First-principles data

[DFT-LDA] alpha-Ga2O3 (space group R-3c), neutral Li interstitial, 40-atom cell: calculated maximum bandgap in the neighbourhood of the Fermi energy = 2.816 eV, calculated energy of the lowest unoccupied state relative to the highest occupied state = 0.000 eV; vs observed: undoped Ga2O3 (α, corundum, R-3c): band gap 5.1 eV
[DFT (PBEsol)] InSc3O6 (space group R3), Hg substituting for In, 1 in 4: calculated maximum bandgap in the neighbourhood of the Fermi energy = 3.115 eV, calculated energy of the lowest unoccupied state relative to the highest occupied state = 0.000 eV
[r2SCAN+rVV10] Ga1 Hg1 In1 Te4 (space group I-4), Ge-on-In substitution (Ge_{In}), 1-in-5 replacement: calculated maximum bandgap in the neighbourhood of the Fermi energy = 0.657 eV, calculated energy of the lowest unoccupied state relative to the highest occupied state = 0.000 eV
[HSE06+D3(BJ)] NbVO5 (space group Cc), Cl substituting for O (site 5 of 5), 1 in 20 (remark: doubtful): calculated maximum bandgap in the neighbourhood of the Fermi energy = 2.196 eV
[DFT (PBE)] ScSi2TaO8 (space group I-4m2), neutral Si vacancy (site 1 of 2), 36-atom cell: calculated maximum bandgap in the neighbourhood of the Fermi energy = 2.077 eV, calculated energy of the lowest unoccupied state relative to the highest occupied state = 2.077 eV
[DFT (PBE)] F3 Li1 Na2 (space group P-3m1): calculated maximum bandgap in the neighbourhood of the Fermi energy = 6.634 eV, calculated energy of the lowest unoccupied state relative to the highest occupied state = 6.634 eV
[r2SCAN meta-GGA] antifluorite Rb2Te, P-on-Te substitution (P_{Te}), 1-in-8 replacement: calculated maximum bandgap in the neighbourhood of the Fermi energy = 1.429 eV, calculated energy of the lowest unoccupied state relative to the highest occupied state = 0.000 eV; vs observed: undoped Rb2Te (phase not stated): band gap 3.3 eV
[HSE06@PBE] α-quartz BeF2 (space group P3121): calculated maximum bandgap in the neighbourhood of the Fermi energy = 10.93 eV, calculated energy of the lowest unoccupied state relative to the highest occupied state = 10.93 eV
[HSE06 hybrid DFT] beta-SiC, Sb-on-Si substitution (Sb_{Si}), 1-in-16 replacement: calculated maximum bandgap in the neighbourhood of the Fermi energy = 2.102 eV, calculated energy of the lowest unoccupied state relative to the highest occupied state = 0.000 eV; vs observed: undoped SiC (3C, F-43m): band gap 2.2 eV (298 K)
[HSE06@PBE] Sn2SiGeO8 (space group Immm), neutral Si-on-Sn antisite, 24-atom cell: calculated maximum bandgap in the neighbourhood of the Fermi energy = 3.030 eV, calculated energy of the lowest unoccupied state relative to the highest occupied state = 3.030 eV
[PBE0@PBE] CsSbP2O8 (space group P-3), neutral P vacancy, 36-atom cell: calculated maximum bandgap in the neighbourhood of the Fermi energy = 3.696 eV, calculated energy of the lowest unoccupied state relative to the highest occupied state = 3.696 eV, net magnetic moment of the simulation cell (spin only) = 1 Bohr magnetons, maximum atom-resolved spin moment = 0.355 Bohr magnetons
[DFT-LDA] Nb2W2MoS10, Sb substituting for S (site 4 of 5) in a sheet, 1 in 20: calculated maximum bandgap in the neighbourhood of the Fermi energy = 1.170 eV, calculated energy of the lowest unoccupied state relative to the highest occupied state = 0.000 eV
[PBE0] Sr2H3I (space group P-3m1): calculated maximum bandgap in the neighbourhood of the Fermi energy = 3.692 eV, calculated energy of the lowest unoccupied state relative to the highest occupied state = 3.692 eV
[r2SCAN meta-GGA] zinc-blende InSb (space group F-43m), Mg substituting for In, 1 in 16: calculated maximum bandgap in the neighbourhood of the Fermi energy = 0.210 eV, calculated energy of the lowest unoccupied state relative to the highest occupied state = 0.000 eV; vs observed: undoped InSb (sphalerite, F-43m): band gap 0.17 eV (300 K, direct)
[r2SCAN+rVV10] Hf1 S4 Sn1 (space group P3m1): calculated maximum bandgap in the neighbourhood of the Fermi energy = 1.486 eV, calculated energy of the lowest unoccupied state relative to the highest occupied state = 1.486 eV
[HSEsol] rhombohedral perovskite LaCrO3, Ni-on-Cr substitution (Ni_{Cr}), 1-in-6 replacement: calculated maximum bandgap in the neighbourhood of the Fermi energy = 3.135 eV, calculated energy of the lowest unoccupied state relative to the highest occupied state = 0.156 eV, net magnetic moment of the simulation cell (spin only) = 0.000 Bohr magnetons, maximum atom-resolved spin moment = 2.824 Bohr magnetons; vs observed: undoped LaCrO3 (orthorhombic, Pnma): optical gap 3.4 eV (optical measurement)